Formula  Space group  Case  Theory  Remark  Result
HfSe6Sn2  #148  two-dimensional structure, thickness 1 layer  HISS  doubtful: this k-mesh is coarse for a metal  ionization energy 7.05 eV
K2P2O5F2  C2/c  neutral K vacancy, 44-atom cell  GGA-PBEsol  -  net spin moment of the cell 1 μB; largest spin moment on one atom 0.084 μB
Ba2OP2Sr2  #139  -  r²SCAN+D4  -  volume 28.3 Å³/atom
MgPSn  -  film with its surfaces parallel to the (100) planes, roughly 9 angstroms thick, using the ordered phase's crystallographic axes, outermost magnesium atoms replaced by indium  GGA-PBEsol  -  mean distance to the nearest neighbour 2.549 Å; height between the outermost atoms 7.159 Å; distance from a replaced site to the nearest atom of the rest of the film 2.623 Å
InN6Sc3Y2  #6  neutral yttrium-site vacancy (site 1 of 2), 24-atom supercell  HSE  doubtful: the moment doesn't fit the electron count, so bands are partly filled on this k-mesh  calculated widest gap near the Fermi level 1.080 eV; calculated gap between filled and empty levels 0.000 eV; net spin moment of the cell 1.5 μB; largest spin moment on one atom 0.449 μB
GeLi2O2S  #9  -  SevenNet-l3i5+D3(BJ) (machine-learned potential)  doubtful: it includes the strain energy of another functional's geometry  formation energy -1.57 eV/atom
KCdSbCl6  P312  (11-20) surface, 3.4 Å film  N12  -  calculated band gap 2.56 eV
(11-20) B2Ga3NP4 surface  #160  5.2 Å thick film  r²SCAN  -  mean distance to the nearest neighbour 1.970 Å; distance between the film's outermost nuclei 4.285 Å; shortest distance between two atoms 1.862 Å
(100) CoIr2Mo surface  #139  3.8 Å thick film  vdW-DF-cx  -  density of states within about 0.2 eV of the Fermi level 1.618 states/eV per atom; largest spin moment on one atom 1.534 μB
Ag3PTe4  Pmn21  (100) surface, 4.3 Å film  HSE03  -  calculated band gap 1.02 eV
Pb2Sn2S3Te  P-1  (100) surface, 6.9 Å film  r²SCAN+rVV10  doubtful: the cells may differ in a second way, such as a distortion that only some of them made, so their differences needn't come from the stated change  electron affinity 4.83 eV
AuO8P2Rh  #12  -  GGA-PBEsol  -  volume 12.0 Å³/atom
InGaSn2  P4/mmm  Cd substituting for Ga, 1 in 8  LDA  doubtful: it includes the strain energy of another functional's geometry  substitution energy 0.52 eV
(110) Au4HfSc surface  #123  9.9 Å thick film  r²SCAN+D3(BJ)  doubtful: the k-mesh, or the interpolation on it, may be too coarse  density of states within about 0.2 eV of the Fermi level 0.535 states/eV per atom
anti-rutile NTi2  -  -  HSE  -  calculated band gap 0.00 eV
AuCaSb  -  film with its surfaces parallel to the (10-10) planes, about 8 Å thick, with mercury in place of the outermost gold  GGA-PBEsol  -  mean distance to the nearest neighbour 2.961 Å; height between the outermost atoms 7.662 Å; distance from a replaced site to the nearest atom of the rest of the film 3.251 Å
(010) CoS4Ti2 surface  #12  6.6 Å thick film  vdW-DF  -  work function 4.72 eV
NiRhScY  #216  -  PBEsol+SOC  -  density of states within about 0.4 eV of the Fermi level 0.619 states/eV per atom
CaCo4In6  I-42m  (001) surface, 14.3 Å film  HISS  -  net magnetic moment 0.66 μB/atom
Au3Ag  P63/mmc  -  r²SCAN  doubtful  density of states within about 0.4 eV of the Fermi level 0.223 states/eV per atom
Cl3Cs2CuI3Mn  #42  -  PBEsol+SOC  -  calculated band gap 0.20 eV
B2Mo5P  #140  -  GGA-PBEsol  -  formation energy -0.49 eV/atom
(11-20) AgCo2Ru surface  #156  7.9 Å thick film  HSE  -  net magnetic moment 1.32 μB/atom
AcN4PZn2  #121  -  DD-r²SCANH  -  calculated widest gap near the Fermi level 3.044 eV; calculated gap between filled and empty levels 3.044 eV